First-principles data

At the DFT-r2SCAN level, wurtzite Al$_{0.75}$Sc$_{0.25}$N doped with 12.5% Lu on the cation sites (zero pressure, one Al$_{30}$Sc$_{12}$Lu$_{6}$N$_{48}$ SQS) shows a static permittivity perpendicular to c (at fixed strain) of 9.61 and a static permittivity along c (at fixed strain) of 13.75.
At the one-shot HSE06 on r2SCAN+rVV10 orbitals and geometries level, a c-ZrO$_{2}$ (100) slab in vacuum (Fm-3m, 6 cation layers) (uncovered surfaces, symmetry kept fixed) (remark: not checked against measurements; keeps its phase only while its symmetry is held; the k-mesh can miss a band edge) shows an ionisation energy (mean of both faces) of 7.71 eV, an electron affinity (mean of both faces) of 3.82 eV and a computed band gap (counting any surface states) of 3.9 eV.
At the PBE0-D3(BJ)//ωB97X-D3(BJ) level, the gas-phase electron-impact dissociative ionization e + RhBr(CO)$_{2}$ → Rh(CO)$_{2}$⁺ + Br + 2e (remark: not checked against measurements; a ground state's spin is unsure) shows a thermochemical threshold energy at 0 K of 11.05 eV.
At the r2SCAN+rVV10 level, the reaction Mg(Me2amd)* + Cl* → Mg vacancy + MgCl(Me2amd)(g) (Me2amd = N,N'-dimethylacetamidinate) at a top Mg atom (originally bonded to 5 Cl) on MgCl$_{2}$(10$\bar{1}$4) slab (surface unit cell of 1.56 nm²) (remark: not checked against measurements) shows a desorption energy of the etch product of 3.08 eV.
At the B2GP-PLYP-D3(BJ)//ωB97X-D3(BJ) level, the gas-phase dissociation ZrCl2(OMe)2 → ZrCl(OMe)2 + Cl (remark: not checked against measurements) shows a bond dissociation energy at 0 K of 5.13 eV.
According to transition-state theory on optB88-vdW//r2SCAN+rVV10 (no better than guessing on published processes), the initial uptake of tricarbonyl(trimethylenemethane)ruthenium after the inhibitor butanal (100 Pa; a layer with a one-molecule gap in each cell wherever it stays) on bare TiN(100) versus amorphous SiO$_{2}$ with 4.1 OH per nm² (partial pressure of the precursor: 10 Pa) (remark: r2SCAN+rVV10 missed its lab check on sticking probabilities; first steps on ideal surfaces, not a film's selectivity; one patch of a glass that a learned potential made; the limits are for a further step that takes 1 s or no time; the reference surface relaxed to a lower form; the slab has a lower form; this approach missed its lab check on selectivity; uptake on TiN(100) is rough) has a lower limit of log10 of the uptake rate on TiN(100) over that on SiO2 (250 °C) of -17.5, a lower limit of log10 of the uptake rate on TiN(100) over that on SiO2 (350 °C) of -14.7, a upper limit of log10 of the uptake rate on TiN(100) over that on SiO2 (250 °C) of -15.2 and a upper limit of log10 of the uptake rate on TiN(100) over that on SiO2 (350 °C) of -10.8.
At the ωB97M-V//ωB97X-D3(BJ) level, gaseous CoFCl⁺ (cation of: chlorofluorocobalt) shows a ground-state spin multiplicity of 5.
According to r2SCAN+rVV10, wurtzite GaN doped with 33.3% La on the cation sites ((0001)-oriented film at +1% biaxial strain, single Ga$_{32}$La$_{16}$N$_{48}$ special quasirandom structure, monodomain) (remark: not checked against measurements) has a piezoelectric constant e33 of 1.24 C/m², a piezoelectric constant e31 of -0.90 C/m², a piezoelectric constant e15 of -0.67 C/m² and a piezoelectric constant e31,f of a clamped film of -1.50 C/m².
According to transition-state theory on HSE06-D3(BJ)//r2SCAN+rVV10, MoCl5 adsorbed on a full inhibitor layer of (3-aminopropyl)triethoxysilane (bound by APTES + H* → SiC7H18NO2* + C2H6O; 1.4 per nm²), less one molecule per cell, on amorphous SiO2 with 4.1 OH per nm² (1.45 nm² cell, gas at 10 Pa) (remark: not checked against measurements; one patch of a glass that a learned potential made; the slab has a lower form; with estimated vibrations) has a log10 of the equilibrium fractional coverage by the intact molecule, ignoring reactions (400 °C) of -2.6.
According to DFT-r2SCAN, an O atom (bonded to 1 In, 1 Ga and 1 Zn; 3.44 Å from the defect) at interstitial H (charge -1; as H on metal; nearest metals Ga at 1.6 Å, In at 2.4 Å, Zn at 2.9 Å, Ga at 2.9 Å and Ga at 3.0 Å) in amorphous In-Ga-Zn oxide (In:Ga:Zn = 1:3:6) (remark: not checked against measurements; a learned potential made the glass; usually not the lowest form at this charge; without the cell's charged background, about 0.2 eV higher per unit of positive charge; with the core hole its sign may differ) has an initial-state O 1s binding-energy shift (relative to its element's mean in the defect-free film) of 0.06 eV and an initial-state O 1s binding-energy shift (relative to the same atom without the defect) of 0.04 eV.
At the r2SCAN+rVV10 level, tetragonal (P42/nmc) Hf0.5Zr0.5O2 with La on 12.5% of the cation sites, Si on 6.25% of the cation sites and compensating vacancies on 3.12% of the O sites (stress-free, one quasi-random Hf13Zr13La4Si2O62 cell) (remark: the tetragonal cell is distorted, and is tetragonal only on average) shows an effective coordination number of La of 7.6, a mean bond length of La of 2.433 Å, an effective coordination number of Hf of 6.8, a mean bond length of Hf of 2.149 Å, an effective coordination number of Zr of 6.5 and a mean bond length of Zr of 2.143 Å.
At the DFT-HSE06 level, a manganese-on-aluminum substitution (Mn$_{\mathrm{Al}}$) in alpha-alumina (R$\bar{3}$c) (remark: less sure for a partly filled d or f shell; the host's gap may be too narrow; this method missed its lab check) shows a transition level above valence band (+1/0) of 2.68 eV, a transition level below conduction band (+1/0) of 5.43 eV, a transition level above valence band (0/-1) of 3.86 eV and a transition level below conduction band (0/-1) of 4.25 eV.